Simulation summary

At the HSE06 on r2SCAN geometries level, an O atom (neighbours Ga at 1.87 Å (which has 5 O), Ga at 1.89 Å (6 O), Ga at 1.99 Å (4 O); 3.58 Å from the defect) at interstitial H (charge -1; as H on metal; nearest metals Ga at 1.6 Å, Zn at 2.0 Å, Ga at 3.1 Å, Zn at 3.1 Å and Zn at 3.2 Å) in amorphous Ga-Zn oxide (Ga:Zn = 5:1) (remark: such values missed their lab check; a learned potential made the glass; usually not the lowest form at this charge; includes a lasting rearrangement of the glass) shows a quadrupole coupling C_Q of ¹⁷O of 4.27 MHz and a field-gradient asymmetry η of 0.59. According to r2SCAN+rVV10, chlorine at the site of an oxygen dangling bond backed by one Hf near the a-HfO2/ML MoS2 interface (2.0 Å into the a-HfO2 from interface 1) (remark: one site in one model; not checked against measurements) has a passivation reaction energy (negative if exothermic) exchanging atoms with Cl2 molecules and O2 molecules (Fermi level at mid-gap of monolayer MoS2) of -1.00 eV. At the PBEsol on rescaled r2SCAN geometries level, an unsupported 1.65-nm-thick nanosheet with (101) faces, made of Pt2Si (I4/mmm, no. 139) (15-atomic-layer slab, both surfaces Pt-terminated, unrelaxed spacing of 0.82 Å to the subsurface Si layer, T = 300 K, transport along [1-1-1]) (remark: not checked against measurements) shows a ballistic conductance per width of 11.4 G₀/nm, a ballistic conductance per cross-sectional area of 0.538 ×10¹⁵ S/m², a ratio to the bulk's ballistic conductance per area of 0.662 and a ratio to the bulk's conductivity (at the same constant relaxation time) of 0.486. According to HSE06-D3(BJ)//r2SCAN+rVV10 with a ωB97M-V cluster correction, the etch step (*Ge)(*GeF)GeF2 + HF(g) → (*Ge)GeF3 + *GeHF (HF breaking the Ge-Ge chain bond; once the site has reacted with 1 F2) on Ge(110), with one F on each top Ge atom (1.36 nm² cell) (remark: r2SCAN+rVV10 missed its lab check on barriers) has an activation barrier (from the adsorbed state) of 1.62 eV, a transition-state energy (relative to the separated reactants) of 1.22 eV and a reverse barrier of 1.70 eV. According to HSE06 hybrid DFT, an N atom (bonded to 1 H at 1.04 Å and 3 Si at 1.79 to 1.90 Å; 5.2 Å from the defect's centre; 1.6 Å into the amorphous Si3N4 from the interface) at an N vacancy (charge +1; 1.2 Å into the amorphous Si3N4 from the interface) in a stack of Si3N4-on-silicon system with (111) substrate orientation (remark: one small model of the interface; atoms move off their sites) has an intrinsic-atomic-orbital (IAO) charge of N (ground state) of -0.93 e. According to r2SCAN+rVV10, a neutral B atom on Ga's site in bare GaSb(110) surface (cell cross-section 1.58 nm² parallel to the surface) has a mean length of the B atom's bonds to the host (in the top atomic layer) of 2.26 Å, a mean length of the B atom's bonds to the host (in the second atomic layer) of 2.34 Å, a mean length of the B atom's bonds to the host (in the third atomic layer) of 2.35 Å, a mean length of the B atom's bonds to the host (in the fourth atomic layer) of 2.36 Å and a mean length of the B atom's bonds to the host (in the sixth atomic layer) of 2.37 Å. According to ωB97M-V/SMD//B3LYP-D4, the aqueous-phase reaction of Si(OH)2F-OH with water that breaks the Si–O bond (3 additional explicit water molecules, pure water, associative pathway, not the lowest one found) (remark: this method missed its lab check; a structure keeps a stray imaginary mode) has a Gibbs energy barrier at 25 °C (largest rise from the reactants or any minimum reached first) of 61.0 kJ/mol. According to DD-PBE0 on HSE06 geometries, the Cd–In complex (Cd_Ga–In_Ga) in GaN (charge 0, spin 1/2, about Cs symmetry, nucleus: Ga with 4 N at 1.93 to 1.95 Å, 1.94 Å from the atom with the most spin) (remark: the isotropic part lacks core polarization) has an isotropic ⁶⁹Ga hyperfine coupling a of -67.0 MHz and an axial ⁶⁹Ga hyperfine coupling b (A∥ = a + 2b) of -0.90 MHz. According to r2SCAN meta-GGA, an O atom (neighbours Ga at 1.81 Å (which has 3 O), Ga at 2.08 Å (5 O), In at 2.12 Å (5 O); 2.86 Å from the defect) at an O vacancy with one H 2.3 Å away (charge 0; as H on metal; the missing O was bonded to 2 In and 1 Ga; the metals nearest to the vacant site are Ga at 1.6 Å, In at 1.9 Å, In at 3.3 Å, In at 3.4 Å and Ga at 3.6 Å) in a-InGaZnO (In:Ga:Zn = 2:3:1) (remark: not checked against measurements; a learned potential made the glass; this form is never the stable one in HSE06) has an isotropic ¹⁷O hyperfine coupling of -50.2 MHz, a principal ¹⁷O hyperfine value (smallest in size) of -32.4 MHz, a principal ¹⁷O hyperfine value (middle in size) of -33.0 MHz and a principal ¹⁷O hyperfine value (largest in size) of -85.2 MHz. At the HSE06 on r2SCAN geometries level, an O atom (bonded to 2 In and 1 Ga; 3.11 Å from the defect) (the higher in coupling of 2 such) at an O vacancy (charge +2; the missing O was bonded to 3 In; nearest metals In at 2.3 Å, In at 2.5 Å, In at 2.8 Å, In at 3.0 Å and In at 3.1 Å) in amorphous In-Ga-Zn oxide (In:Ga:Zn = 4:1:1) (remark: such values missed their lab check; a learned potential made the glass) shows a quadrupole coupling C_Q of ¹⁷O of 6.01 MHz. At the ωB97M-V/SMD//B3LYP-D4 with 12 explicit outer waters level, the 1e⁻ reduction of aqueous [TiCl3(H2O)3]⁺ (remark: the method's mean absolute error on like measurements is 0.19 V) shows a standard reduction potential vs SHE of 0.76 V. According to a collision-limit estimate on CCSD(T)//PBE0-D3(BJ), the gas-phase reaction [Ba(OMe)2]2 → 2 Ba(OMe)2 (remark: not checked against measurements) has a log10 of an upper bound on the high-pressure rate constant in s⁻¹ (200 °C) of -3.9, a log10 of an upper bound on the high-pressure rate constant in s⁻¹ (300 °C) of 0.2 and a log10 of an upper bound on the high-pressure rate constant in s⁻¹ (400 °C) of 3.0. According to ωB97M-V//ωB97X-D3(BJ), the reactant complex (RC) of the protolysis Hf(CH3O)3F(g) + CH3OH(g) → Hf(CH3O)4(g) + HF(g) (calculated as a singlet) (remark: not checked against measurements) has an enthalpy at 298 K relative to the separated reactants of -59.4 kJ/mol. According to PBEsol on HSE06 geometries, Sc substituting for Sn (Sc_Sn) in rutile SnO2 (P42/mnm, no. 136) (charge +1, spin 1, about C2v symmetry, nucleus: O with 2 Sn at 2.18 Å and 1 Sc at 2.27 Å, with the most spin, mean of 2 alike) (remark: not a gapped ground state in this method) has an isotropic ¹⁷O hyperfine coupling a of -9.80 MHz, an axial ¹⁷O hyperfine coupling b (A∥ = a + 2b) of -38.2 MHz, a quadrupole coupling eQVzz/h of ¹⁷O of -5.44 MHz and a net spin on the atom (in its Voronoi cell) of 0.536 electrons. According to PBE0-D3(BJ)/SMD//B3LYP-D4 with no outer waters, the binding of neutral C6H6O3 to [Zr(OH)4(H2O)2] in water yielding [Zr(C6H5O3)(OH)3(H2O)] and 2 H2O (ligand, in any protonation state: maltolate) (remark: not checked against measurements, and ωB97M-V/SMD's mean absolute error on binding constants is 9.3 log units) has a log10 of the equilibrium constant at 25 °C of 9.2. According to optB86b-vdW on r2SCAN geometries, Sn on Hf's site in HfC (Fm-3m) (rich limits set by the pure elements or spontaneous vacancies, ignoring other compounds) (remark: not checked against measurements) has a solution energy (Hf-rich, Sn from bulk Sn) of 5.43 eV and a solution energy (C-rich, Sn from bulk Sn) of 4.01 eV. At the rev-vdW-DF2//r2SCAN+rVV10 level, the reaction N(surface) + 3 HF(g) → 3 F(surface) + NH3(g) on initially clean cubic TaN(100) with 5.2 nm⁻² of N replaced, each by 3 F (simulation cell with a 0.77 nm² cross-section parallel to the surface) (remark: not checked against measurements; a rebuilt layer, which a real surface needn't reach; r2SCAN+rVV10's magnetism here may be an artefact; the slab may be too thin; the starting surface has a lower form) shows a mean reaction energy (from zero up to this coverage) of -3.34 eV and a mean reaction energy (from 2.6 per nm² up to this coverage) of -2.66 eV. At the PBEsol on HSE06 geometries level, the Al–Y complex (Al_Si–Y_Zr) in zircon-type ZrSiO4 (charge -1, spin 1/2, about Cs symmetry, nucleus: Si with 4 O at 1.62 to 1.63 Å, 3.41 Å from the atom with the most spin) (remark: the isotropic part lacks core polarization) shows an isotropic ²⁹Si hyperfine coupling a of 2.48 MHz and an axial ²⁹Si hyperfine coupling b (A∥ = a + 2b) of -0.20 MHz. At the DFT (PBEsol) level, the band of the bend of CH bonded to two C and Ru (mixed with the C-C stretch of CH bonded to two C and Ru; the highest in wavenumber of 5 such; 2 modes per cell) at the reacting site before the step O-Ru(C5H5)* + H2O + H2O → O-Ru(OH)* + CpH + H2O (earlier: RuCp2 binds at O-H and loses Cp as CpH) on α-cristobalite SiO2(101) with 4.9 single silanols per nm² (1.6 nm² cell) (remark: not checked against measurements) shows an infrared intensity (per cell, field normal to the surface) of 0.7 km/mol. At the r2SCAN meta-GGA level, Sn migration by the vacancy mechanism in RuSi (Pm-3m) (starting from Sn on Ru's site and a vacancy of Ru, whose lowest pair has Sn moved to Si's site) (remark: not checked against measurements; an upper bound; activation energies built on it missed their lab check) shows a migration barrier (in all three dimensions) of 3.40 eV and a top of the highest hop in which the guest moves (above the lowest guest-vacancy pair) of 1.27 eV. According to r2SCAN+rVV10, a Ta atom (bonded to 5 Cl, and to F of the surface) of intact adsorbed TaCl5 on monoclinic HfO2 (-111) surface after fluorination (18.3 × 10¹⁴ F atoms/cm²) (coverage 0.76 × 10¹⁴ cm⁻²) (remark: the surface is metastable, as it has a lower form; partly dissociated, with a bond stretched by over 18%; a bond of the surface opens) has a shortest bond length Ta-Cl of 2.24 Å, a longest bond length Ta-Cl of 2.74 Å, a bond length Ta-F (to the surface) of 2.07 Å and a height above the adsorbate-free surface's top heavy atom of 2.1 Å. At the r2SCAN meta-GGA level, Ir substituting for Be (Ir_Be) in wurtzite BeO (P63mc, no. 186) shows a distance from the Ir atom to its nearest neighbour, O (charge +3) of 1.84 Å, a displacement of the Ir atom from the lattice site (charge +3) of 0.27 Å, a distance from the Ir atom to its nearest neighbour, O (charge +2) of 1.90 Å, a displacement of the Ir atom from the lattice site (charge +2) of 0.30 Å, a distance from the Ir atom to its nearest neighbour, O (charge +1) of 1.98 Å and a displacement of the Ir atom from the lattice site (charge +1) of 0.26 Å. According to RPBE, Au migration along the Ti-terminated Cu(111)/TiN(111) coincidence interface (lattices matched 4:3 by surface cells, in-plane rotation 30°, TiN lattice strained to fit by -2.4% and -2.4%) (remark: the same calculation in r2SCAN missed its lab check; an idealized interface) has an energy of the substitutional Au above the most stable state of Au there of 0.00 eV, an energy of the pair of substitutional Au and a vacancy on Cu sites above the most stable state of Au there of 0.70 eV and an energy of the Au interstitial or interstitialcy above the most stable state of Au there of 0.75 eV. At the LAK ΔSCF on r2SCAN geometries level, an In atom (neighbours O at 2.16, 2.23, 2.24, 2.27 and 2.29 Å; H at 1.86 Å; nearest metal Zn at 3.16 Å; 1.86 Å from the defect) at an O vacancy holding one H (charge +1; as H on metal; the missing O was bonded to 2 In and 2 Zn; nearest metals Zn at 2.2 Å, Zn at 2.3 Å, In at 2.3 Å, In at 2.6 Å and In at 3.0 Å) in amorphous In-Zn oxide (In:Zn = 2:1) (remark: not checked against measurements; a learned potential made the glass; without the cell's charged background, about 0.2 eV higher per unit of positive charge) shows a core-level In 3d binding-energy shift (relative to its element's mean in the defect-free film) of -0.08 eV.